{"compound": "ZrFe6Ga6", "space_group": "Immm", "method": "r²SCAN", "largest atomic magnetic moment [Bohr magnetons]": 2.56, "saturation magnetic polarisation Js [T]": 0.90, "absolute value of the spin polarization at EF [%]": 42, "ferromagnetic stabilization energy relative to the lowest competing magnetic order [meV per magnetic atom]": 25}
{"compound": "Nb3SiN", "space_group": "Cmcm", "method": "Boltzmann equation in r²SCAN", "remark": "without scattering by electrons; metallic, and in good metals electrons carry most of the heat; the lattice part leaves out scattering by electrons, so may be too high", "r2SCAN Boltzmann-transport lattice thermal conductivity anisotropy (highest/lowest direction) at room temperature": 1.88, "lattice thermal conductivity along the least conductive direction at room temperature (BTE, r2SCAN) [W/m·K]": 12.65, "lattice thermal conductivity (κxx + κyy + κzz)/3 at room temperature (r2SCAN, BTE) [W/m·K]": 19.63, "average lattice thermal conductivity at room temperature for a grain size of 20 nm (r2SCAN) [W/m·K]": 5.72}
{"compound": "wurtzite ZnO", "space_group": "P63mc", "method": "r²SCANh", "magnetic moment [μB per atom]": 0.0, "observed": "ZnO (P63mc): saturation moment per atom 0.0045 μB (298 K, defect-induced, 480 nm sputtered oxygen-tuned film; thicker films diamagnetic, SQUID magnetometry)"}
{"compound": "Ge5Se6", "space_group": "No. 12", "method": "r²SCAN", "magnetic moment [μB per atom]": 0.0}